Simulation summary

Compound	Space group	Case	Functional	Remark	Result
HfPtGe	P-62m	(10-10) surface, 17.4 Å film	HISS	-	calculated bandgap energy 0.00 eV
Pt-Ni compound Pt5Ni	-	(010)-cut slab, approx. thickness 12 Å, Ir instead of the outermost Pt	HSE06	-	electron work function 5.90 eV
InNiO3 (indium nickel oxide)	R3c, No. 161	-	HSE06	doubtful: it includes the strain energy of another functional's geometry	formation energy per atom -1.24 eV/atom
W-Rh compound WRh	P4/mmm, No. 123	-	LDA	-	electronic density of states near the Fermi level (within about 0.2 eV) 0.502 states/eV per atom; mean Fermi velocity ⟨vF⟩ 7.161 10⁵ m/s
Ag-Sn compound Ag8Sn3	C2/m, No. 12	-	HISS	-	calculated bandgap energy 0.00 eV
La-Ni-Cu-Ga compound LaNiCuGa	R3m, No. 160	-	HSE12s	-	calculated bandgap energy 0.00 eV
Dy-Ag-Sn compound DyAgSn	P63mc, No. 186	(10-10) facet, 4.1 Å slab	SCAN+rVV10	doubtful: it includes the strain energy of another functional's geometry	surface formation energy 1.33 J/m²
BaCrS3 (barium chromium sulfide)	P63/mmc, No. 194	-	SevenNet-l3i5 (machine-learned potential)	-	formation energy per atom -1.21 eV/atom
Sn6SiGe7	R3m, No. 160	-	GFN1-xTB (tight binding)	-	C44 17.45 GPa; polycrystalline Poisson's ratio ν (Hill average) 0.361; hardness (Vickers, empirical estimate) 2.635 GPa
V3SiGe5	C2	-	PET-OMat-S (machine-learned potential)	-	atomic volume 14.5 A^3/atom
MgFe6Ge4 (magnesium iron germanide)	R-3m, No. 166	-	PBEsol+DMFT	-	largest long-lived d-shell local moment in the paramagnetic state 1.280 Bohr magnetons; largest instantaneous d-electron local moment 2.061 Bohr magnetons; quasi-particle mass in units of the bare band mass 3.044
Ti4ZnGeC2	P-6m2, No. 187	(11-20) facet, 4.6 Å slab	HSE06	-	electronic density of states near the Fermi level (within about 0.2 eV) 0.357 states/eV per atom
Ir-Cu compound IrCu	Fddd, No. 70	-	PET-OMat-S (machine-learned potential)	-	bulk modulus 233 GPa
Nb-Fe-Ir compound NbFeIr2	P4/mmm, No. 123	neutral iron on the iridium site, 32 atoms per supercell, pure elements as reference	r2SCAN	-	formation energy 1.01 eV
SrInB2O6	R-3	Al substituting for B, 1 in 8	r2SCAN	-	electronic density of states near the Fermi level (within about 0.4 eV) 0.465 states/eV per atom
Bi2In2Sb2Te9	Cm, No. 8	2D sheet, 1L	r²SCAN+D3(BJ)	-	calculated bandgap energy 0.43 eV